Calculated properties

Crystal, Symmetry, System, Functional, Remark, Energy of the overall reaction per atom removed [eV]
GaF3(01-12) at its fivefold site, -, "reaction Ga* + 3 F* + 2 H2O(g) → Ga vacancy + GaF(OH)2(g) + 2 HF(g) at a top Ga atom (originally bonded to 5 F), 2.01 nm² cell", ωB97M-V//r²SCAN+rVV10, r2SCAN+rVV10 missed its lab check on which materials etch, 4.92
clean h-La₂O₃(0001), -, "reaction La* + 3 Hacnac(g) → La vacancy holding 3 H + La(acnac)3(g) (acnac = 4-iminopent-2-en-2-olate) at a top La atom (originally bonded to 6 O), 1.20 nm² cell", ωB97M-V//r²SCAN+rVV10, r2SCAN+rVV10 missed its lab check on which materials etch, -0.81
β-ZrF₄(100) with one extra ZrF₄ unit, -, "reaction Zr* + 4 F* + 3 HI(g) → ZrFI3(g) + 3 HF(g) at the added Zr atom (originally bonded to 6 F), 1.54 nm² cell", ωB97M-V//r²SCAN+rVV10, r2SCAN+rVV10 missed its lab check on which materials etch, 3.10
solid PdCl₂, Pnnm, etch reaction PdCl2(s) + en(g) → PdCl2(en)(g) (en = ethylenediamine), HSE06-D3(BJ)//r²SCAN+rVV10, only r2SCAN+rVV10 has a lab check's verdict, -0.05
(001) facet of SnF₄, -, "reaction Sn* + 4 F* + 2 SiBr4(g) → Sn vacancy + SnF2Br2(g) + 2 SiFBr3(g) at a top Sn atom (originally bonded to 6 F), 1.65 nm² cell", RPBE//r²SCAN+rVV10, r2SCAN+rVV10 missed its lab check on which materials etch, -0.57
bulk ZnF2, P42/mnm, etch reaction ZnF2(s) + 2 N2H4(g) → ZnF2(N2H4)2(g), HSE06-D3(BJ)//r²SCAN+rVV10, only r2SCAN+rVV10 has a lab check's verdict, 0.53
solid InF₃, R-3c, etch reaction InF3(s) + Htfac(g) → InF2(tfac)(g) + HF(g) (tfac = trifluoroacetylacetonate), HSE06-D3(BJ)//r²SCAN+rVV10, only r2SCAN+rVV10 has a lab check's verdict, 2.49
solid MgF₂, P42/mnm, etch reaction MgF2(s) + 2 THF(g) → MgF2(THF)2(g), ωB97M-V//r²SCAN+rVV10, only r2SCAN+rVV10 has a lab check's verdict, 1.81